Computed values

Formula	Symmetry	System	Method	Atomic volume [A^3/atom]
TlCdZrF7	Cmcm, orthorhombic	-	r2SCAN	16.1
YBiO2I2	P4mm, tetragonal	-	r2SCAN+rVV10	24.0
KNa2FeF6	Fm-3m, cubic	-	r2SCAN+U	16.5
LaTiTaO6	Cc, monoclinic	-	r2SCAN	12.8
SbPCl4F6	P4/n, tetragonal	-	r2SCAN+D4	19.4
InNbF6	R-3	-	r2SCAN	16.2
Rb2KAuSe2	R3m	-	PBEsol	35.7
CeNiB4	Cmmm	-	r2SCAN	10.1
BaSrTi2N4	P4mm	-	r2SCAN	15.3
K2MgFeH6	Fm-3m	no spin	r2SCAN	10.8
NaV2SiO6	Cc, monoclinic	-	r2SCAN+U	11.4
Zr2Ni3Ge	P63/mmc, hexagonal	-	r2SCAN	14.4